{"compound": "(1̄11)-oriented monoclinic HfO₂ after surface hydroxylation (2.3 × 10¹⁴ terminal and 2.3 × 10¹⁴ bridging OH groups/cm²)", "system": "Hf atom (in C9H17HfN2; bonded to 2 N and 5 C, and to 2 O of the surface) of the adsorbed product of the step O-H* + HfCp(NMe2)3 → O-Hf(C5H5)(NMe2)2* + HNMe2, coverage 0.76 per nm²", "method": "PBEsol ΔSCF on r2SCAN+rVV10 geometries", "remark": "its lab check passed, but had no case like this; its calibration, in a metal, may not carry over; the product may have lower forms; less sure for a transition metal in a compound", "core-level Hf 4f7/2 binding energy (from the vacuum level of the adsorbate-free surface, calibrated to one measured line) [eV]": 20.75}
{"compound": "reaction 10 Mo(s) + (CH3)3CNH2(g) → 4 Mo2C(s) + Mo2N(s) + 11/2 H2(g)", "method": "RPBE//rev-vdW-DF2", "remark": "not checked against measurements", "electronic reaction energy [eV]": 0.59, "reaction free energy with each gas at 1 bar (200 °C) [eV]": -3.14, "reaction free energy with each gas at 1 bar (300 °C) [eV]": -3.65, "reaction free energy with each gas at 1 bar (400 °C) [eV]": -4.18}
{"compound": "the Σ19 (532)[-111] symmetric tilt grain boundary in bcc W", "method": "PBEsol+SOC + Landauer transport", "remark": "the same calculation in r2SCAN missed its lab check", "specific resistance [fΩ m²]": 1.31, "mean electron reflection probability [%]": 50.5, "Landauer conductance per area [×10¹⁵ S/m²]": 0.3856}
{"compound": "conversion of [Cd(OH)₂(H₂O)₃] to [Cd(OH)₃(H₂O)]⁻ in water by H⁺ dissociation coupled with H₂O elimination", "method": "PBE0-D3(BJ)/SMD//B3LYP-D4 with no outer waters and a literature proton hydration energy", "remark": "the same calculation in ωB97M-V/SMD missed its lab check; the method's mean absolute error on like measurements is 4.1 log units", "pKa at 25 °C": 15.0}